DFT results

LiPt2Sn in P63/mmc (+1.5% biaxial strain in the (0001) plane) was studied in r2SCAN (remark: doubtful), where its electronic DOS in a window of about ±0.2 eV centered on the Fermi energy equals 0.357 states/eV per atom and its strain energy equals 5.616 meV atom⁻¹.
Within TPSS, V2O4Se in C2/m (at 6 GPa) is found to have an electronic DOS in a window of about ±0.2 eV centered on the Fermi energy of 0.668 states/eV per atom.
Ca2PbSn5 in Pmmm (+4.5% shear strain between [100] and [001]) was studied in PBEsol, where its electronic DOS in a window of about ±0.2 eV centered on the Fermi energy equals 0.373 states/eV per atom and its shear stress τ equals 1.399 GPa.
Within PBE, tetragonal Fe2Pt3 in I4/mmm is found to have an electronic DOS in a window of about ±0.2 eV centered on the Fermi energy of 0.681 states/eV per atom and a maximum local spin moment of 2.972 μB.
Ta2ReMoP4 in P3m1 was studied in r2SCAN, where its electronic DOS in a window of about ±0.2 eV centered on the Fermi energy equals 0.397 states/eV per atom.
InGaNSb in Pmm2 was studied in PBEsol (remark: doubtful), where its electronic DOS in a window of about ±0.2 eV centered on the Fermi energy equals 0.275 states/eV per atom.
Within PBEsol, L12 PtFe3 in Pm-3m is found to have an electronic DOS in a window of about ±0.2 eV centered on the Fermi energy of 1.157 states/eV per atom, an avg. Fermi velocity vF of 3.181 10⁵ m/s, a spin polarisation in the vicinity of the Fermi level of -37.01 %, a VRH shear modulus G of 59.51 GPa, a Young's modulus (Voigt–Reuss–Hill average) of 161.8 GPa and an elastic stiffness coefficient c11 of 225.2 GPa.
Experiment gives unstrained PbFe0.5Nb0.5O3 (alloy, rhombohedral perovskite, R3) an ordered moment of 2.55 μB (polycrystal, for Fe, 4.2 K, neutron diffraction). Within PBEsol, tetragonal Pb2FeNbO6 in P4/mmm (on the lattice of Ba2FeNbO6) is found to have an electronic DOS in a window of about ±0.2 eV centered on the Fermi energy of 0.264 states/eV per atom, a spin polarisation in the vicinity of the Fermi level of -49.07 % and a maximum local spin moment of 3.480 μB.
Within LDA, orthorhombic NbHfO4 in Cmmm is found to have an electronic DOS in a window of about ±0.2 eV centered on the Fermi energy of 0.499 states/eV per atom.
Within LDA, tetragonal AlAg in P4/nmm (on the lattice of AlCu) is found to have an electronic DOS in a window of about ±0.2 eV centered on the Fermi energy of 0.194 states/eV per atom and an avg. Fermi velocity vF of 9.915 10⁵ m/s.
tetragonal PdIrGe in P4/nmm was studied in SCAN, where its electronic DOS in a window of about ±0.2 eV centered on the Fermi energy equals 0.578 states/eV per atom.
Within PBEsol, rhombohedral Zr5C2N3 in R-3m is found to have an electronic DOS in a window of about ±0.2 eV centered on the Fermi energy of 0.248 states/eV per atom.
tetragonal Sr2HfRuO6 in I4/m (+2.4% uniaxial strain along [100], other dimensions held) was studied in RPBE, where its electronic DOS in a window of about ±0.2 eV centered on the Fermi energy equals 0.297 states/eV per atom, its spin polarisation in the vicinity of the Fermi level equals -99.42 %, its maximum local spin moment equals 1.380 μB, its strain energy equals 5.727 meV atom⁻¹ and its σ_uniaxial (tensile > 0) equals 5.537 GPa.
monoclinic WPtS4 in P2/m was studied in PBE, where its electronic DOS in a window of about ±0.2 eV centered on the Fermi energy equals 0.453 states/eV per atom.
Within PBEsol, orthorhombic ordered In0.5Al0.5 in Cmmm is found to have an electronic DOS in a window of about ±0.2 eV centered on the Fermi energy of 0.465 states/eV per atom and an avg. Fermi velocity vF of 14.47 10⁵ m/s.
Within revTPSS, tetragonal La2NiZnSb4 in P-4m2 (-1.6% biaxial strain in the (110) plane) is found to have an electronic DOS in a window of about ±0.2 eV centered on the Fermi energy of 0.310 states/eV per atom.
tetragonal Ta2W2CN3 in P4/mmm (at 8 GPa) was studied in r2SCAN, where its electronic DOS in a window of about ±0.2 eV centered on the Fermi energy equals 0.499 states/eV per atom.
Within WC, CsCl-type RuSi in Pm-3m (-4.5% uniaxial strain along [001], other dimensions held) (remark: doubtful) is found to have an electronic DOS in a window of about ±0.2 eV centered on the Fermi energy of 0.112 states/eV per atom.
Within RPBE, monoclinic PdAg in Pm is found to have an electronic DOS in a window of about ±0.2 eV centered on the Fermi energy of 0.531 states/eV per atom.
V2Se2Te in R3m was studied in rev-vdW-DF2, where its electronic DOS in a window of about ±0.2 eV centered on the Fermi energy equals 1.234 states/eV per atom, its spin polarisation in the vicinity of the Fermi level equals 81.93 % and its maximum local spin moment equals 2.008 μB.
TaNbSi2 in R-3m was studied in PBEsol, where its electronic DOS in a window of about ±0.2 eV centered on the Fermi energy equals 0.636 states/eV per atom and its avg. Fermi velocity vF equals 4.992 10⁵ m/s.
MoCo2B4 in Immm (+3% biaxial strain in the (010) plane, other dimensions held) was studied in AM05, where its electronic DOS in a window of about ±0.2 eV centered on the Fermi energy equals 0.286 states/eV per atom, its strain energy equals 33.14 meV atom⁻¹ and its mean in-plane stress (negative in compression) equals 20.87 GPa.
Within vdW-DF-cx, cubic lutetium dihydride (+1.5% biaxial strain in the (110) plane) is found to have an electronic DOS in a window of about ±0.2 eV centered on the Fermi energy of 0.195 states/eV per atom, an avg. Fermi velocity vF of 7.168 10⁵ m/s, a strain energy of 3.078 meV atom⁻¹ and a mean in-plane stress (negative in compression) of 3.116 GPa.
Within rev-vdW-DF2, rhombohedral GaBAsSb in R3m is found to have an electronic DOS in a window of about ±0.2 eV centered on the Fermi energy of 0.384 states/eV per atom.